{"compound": "GeC", "system": "freestanding sheet, bilayer, 180° twist, C on top of Ge", "method": "rev-vdW-DF2", "lattice parameter a [Å]": 3.230, "⟨d_NN⟩ [Å]": 1.865, "thickness between the outermost atoms [Å]": 3.554, "centre-to-centre interlayer spacing [Å]": 3.547}
{"compound": "AsSbSe2Te", "system": "freestanding sheet, bilayer, 180° twist, Se on top of As", "method": "PBE+D3(BJ)", "lattice parameter a [Å]": 3.962, "⟨d_NN⟩ [Å]": 2.773, "thickness between the outermost atoms [Å]": 16.55, "centre-to-centre interlayer spacing [Å]": 9.596}
{"compound": "Sb2Se2Te", "system": "freestanding sheet, bilayer, one layer rotated by 180°, Se directly above Se", "method": "r²SCAN+D3(BJ)", "lattice parameter a [Å]": 4.093, "⟨d_NN⟩ [Å]": 2.869, "thickness between the outermost atoms [Å]": 17.96, "centre-to-centre interlayer spacing [Å]": 10.82}
{"compound": "Zn4SSe2Te", "space_group": "No. 121", "method": "DFT-PBE", "lattice parameter a [Å]": 5.778, "c-axis length [Å]": 11.52, "density ρ [g/cm3]": 5.000, "⟨d_NN⟩ [Å]": 2.440, "mean interatomic distance between zinc and its 4 nearest neighbouring atoms [Å]": 2.503}
{"compound": "NbS2", "system": "freestanding sheet, bilayer, 0° twist, S atop S", "method": "PBE+D3(BJ)", "lattice parameter a [Å]": 3.306, "⟨d_NN⟩ [Å]": 2.467, "thickness between the outermost atoms [Å]": 9.491, "centre-to-centre interlayer spacing [Å]": 6.353}
{"compound": "chalcopyrite CuGaSe2", "method": "DFT-PBE", "lattice parameter a [Å]": 5.673, "c-axis length [Å]": 11.26, "density ρ [g/cm3]": 5.338, "⟨d_NN⟩ [Å]": 2.440, "mean interatomic distance between selenium and its 4 nearest neighbouring atoms [Å]": 2.450, "experiment": "a = 5.618, c = 11.01 Å (chalcopyrite, 298 K), density 5.56 g/cm³ (chalcopyrite)"}
{"compound": "InGaSe2", "system": "sheet", "method": "PBE+D3(BJ)", "lattice parameter a [Å]": 3.891, "⟨d_NN⟩ [Å]": 2.573, "thickness between the outermost atoms [Å]": 5.133}
{"compound": "PbTiN2", "space_group": "No. 46", "method": "DFT-PBEsol", "lattice parameter a [Å]": 5.914, "lattice constant b [Å]": 8.028, "c-axis length [Å]": 5.274, "density ρ [g/cm3]": 7.510, "⟨d_NN⟩ [Å]": 2.020, "mean interatomic distance between titanium and its 4 nearest neighbouring atoms [Å]": 1.921}